First-principles data

Formula	Symmetry	System	Functional	Remark	Result	lab value
tetragonal MgSc₂Fe	No. 123	+1% isotropic strain within the (001) plane	r2SCAN	-	minimum optical phonon frequency ω_min at the Γ point (imaginary modes negative) 138.3 cm-1	-
trigonal VMo₂O₈	No. 164	-	r2SCAN	-	near-Fermi-level density of states (DOS, window half-width ≈ 0.4 eV) 0.201 states/eV per atom; near-EF spin polarization 98.96 %; highest spin magnetic moment among all atomic sites 0.897 Bohr magnetons	-
tetragonal Mg₂CdTe₃	No. 139	-	r2SCAN	-	theoretical density 5.568 g/cc; nearest-neighbor distance averaged over all atoms 2.983 Å; a-axis lattice constant 4.240 Å; lattice parameter c 18.05 Å; average of the 6 shortest interatomic distances from the Mg site 2.996 Å	-
rhombohedral Ba₂SrUO₆	No. 148	-	r2SCAN	-	E_f -3.34 eV per atom	Ba2SrUO6 (perovskite type): formation enthalpy -3257.3 kJ/mol (298.15 K, solution calorimetry)
BaNbB4	P6/mmm	-	PET-OMat-S (machine-learned potential)	-	G_VRH 156.5 GPa; E_Hill 351.7 GPa; elastic constant C11 454.3 GPa; elastic constant C12 97.35 GPa; elastic constant C13 5.14 GPa; elastic constant C33 322.0 GPa	-
tetragonal MgSn₃O₄	No. 99	-	rev-vdW-DF2	-	a-axis lattice constant 3.870 Å; lattice parameter c 9.576 Å; theoretical density 5.147 g/cc; nearest-neighbor distance averaged over all atoms 2.147 Å	-
trigonal calcium astatide	No. 164	+1% isotropic strain within the (0001) plane	PET-MAD-S 1.6+D3(BJ) (machine-learned potential)	-	energy difference ΔE with respect to the unstrained lattice 0.655 meV per atom; average in-plane normal stress (+ tensile, − compressive) 0.240 GPa	-
trigonal Ge₂Sn₄Se₅Te	No. 156	strained +4.5% in shear between [1-100] and [11-20]	AM05	doubtful: the gap is so narrow that the bands may be crossed or inverted	calculated energy gap 0.05 eV	-
Ge2ZrF8	C2/m	+1% uniaxial strain along [010], other dimensions held	rev-vdW-DF2	doubtful	electron effective mass 1.36 m_0	-
AgCu2TiSe4	I-42m	-	PBEsol	-	mean atomic volume 22.2 Å^3/atom	-
trigonal ordered Cs₁.₅Na₁.₅Bi	No. 156	-	HSE06	-	calculated min. direct gap 0.163 eV	-
hexagonal TaWMo₂Co₁₂	No. 187	+1% isotropic strain within the (0001) plane	PBEsol+DMFT	-	calculated energy gap 0.00 eV	-